compound & system & theory & effective coordination number of hafnium & average length of bonds to Hf [angstrom] & effective coordination number of oxygen & average length of bonds to O [angstrom] & effective coordination number of nitrogen & average length of bonds to N [angstrom] \\
\hline
antipolar orthorhombic HfO2 (space group Pbca) with an anion-site N fraction of 3.12% and a compensating O-site vacancy fraction of 1.56% & in-plane lattice fixed to that of the (001)-oriented polar phase under -2% biaxial strain, own lowest-energy orientation, Hf32O61N2 supercell & r2SCAN+rVV10 & 6.7 & 2.132 & 3.4 & 2.130 & 3.8 & 2.115 \\